compound, symmetry, system, functional, remark, result
(0001)-oriented C40 niobium disilicide surface, P6_422, d_slab = 11.0 Å, GGA-PBEsol, -, electronic density of states near the Fermi level (within about 0.2 eV) 0.750 states/eV per atom
(010)-oriented MoO2-type technetium dioxide surface, -, d_slab = 9.5 Å, GGA-PBEsol, -, electronic density of states near the Fermi level (within about 0.2 eV) 0.537 states/eV per atom
SnSb, -, "(100) film, about 15 Å thick, with Pb for the outermost Sn", r2SCAN+SOC, -, electronic density of states near the Fermi level (within about 0.2 eV) 0.403 states/eV per atom
(100)-oriented TaTiSi4 surface, C2/m, d_slab = 6.8 Å, r²SCAN, doubtful, electronic density of states near the Fermi level (within about 0.2 eV) 0.537 states/eV per atom
PdNi2, Immm, "(100) surface, 6.6 Å film", BLYP, -, electronic density of states near the Fermi level (within about 0.2 eV) 1.868 states/eV per atom; spin polarisation near the Fermi level -77.96 %; maximum local spin moment 0.854 μ_B
Ru, Fm-3m, -, DFT-LDA, -, electronic density of states near the Fermi level (within about 0.2 eV) 1.019 states/eV per atom; mean Fermi velocity ⟨vF⟩ 7.193 10⁵ m/s
LaAgCoGe2, I-4m2, "(100) surface, 8.4 Å film", GGA-PBEsol, -, electronic density of states near the Fermi level (within about 0.2 eV) 0.767 states/eV per atom; spin polarisation near the Fermi level -4.09 %; maximum local spin moment 1.015 μ_B
(11-20)-oriented AlCo2Si2 surface, P-3m1, d_slab = 5.8 Å, GGA-PBEsol, -, electronic density of states near the Fermi level (within about 0.2 eV) 0.593 states/eV per atom